{"compound": "Nb-W-Mo compound NbW6Mo", "space_group": "P4/mmm", "method": "r²SCAN", "states at the Fermi level per eV per atom of its element (Nb 4d)": 0.31, "states at the Fermi level per eV per atom of its element (W 5d)": 0.28, "states at the Fermi level per eV per atom of its element (Mo 4d)": 0.30}
{"compound": "Y-Cu-In compound Y5Cu2In", "space_group": "I4/mcm", "method": "r²SCAN", "states at the Fermi level per eV per atom of its element (Y 4d)": 1.23, "states at the Fermi level per eV per atom of its element (Cu 3d)": 0.088, "states at the Fermi level per eV per atom of its element (In 5s)": 0.039, "states at the Fermi level per eV per atom of its element (In 5p)": 0.66}
{"compound": "Sc-Ag-Zn compound Sc3Ag2Zn4", "space_group": "C2/m", "method": "r²SCAN", "states at the Fermi level per eV per atom of its element (Sc 3d)": 1.01, "states at the Fermi level per eV per atom of its element (Ag 4d)": 0.054, "states at the Fermi level per eV per atom of its element (Zn 3d)": 0.010}
{"compound": "Sc2B3C2", "space_group": "Cmmm", "method": "r²SCAN", "states at the Fermi level per eV per atom of its element (Sc 3d)": 0.56, "states at the Fermi level per eV per atom of its element (B 2p)": 0.16, "states at the Fermi level per eV per atom of its element (C 2p)": 0.13}
{"compound": "Na-Sr-Mg compound NaSr3Mg8", "space_group": "R3m", "method": "r²SCAN", "states at the Fermi level per eV per atom of its element (Sr 4d)": 1.06}
{"compound": "Pr-Co-Al compound PrCo2Al8", "space_group": "Pbam", "method": "r²SCAN", "states at the Fermi level per eV per atom of its element (Pr 5d)": 0.62, "states at the Fermi level per eV per atom of its element (Co 3d)": 0.63, "states at the Fermi level per eV per atom of its element (Al 3p)": 0.19}
{"compound": "CrNi7As2Te2", "space_group": "I4/mmm", "method": "r²SCAN", "states at the Fermi level per eV per atom of its element (Cr 3d)": 2.65, "states at the Fermi level per eV per atom of its element (Ni 3d)": 0.85, "states at the Fermi level per eV per atom of its element (As 4s)": 0.041, "states at the Fermi level per eV per atom of its element (As 4p)": 0.39, "states at the Fermi level per eV per atom of its element (Te 5s)": 0.030, "states at the Fermi level per eV per atom of its element (Te 5p)": 0.49}
{"compound": "Rh-Pd-Cu compound RhPd6Cu", "space_group": "P4/mmm", "method": "r²SCAN", "states at the Fermi level per eV per atom of its element (Rh 4d)": 1.37, "states at the Fermi level per eV per atom of its element (Pd 4d)": 0.91, "states at the Fermi level per eV per atom of its element (Cu 3d)": 0.26}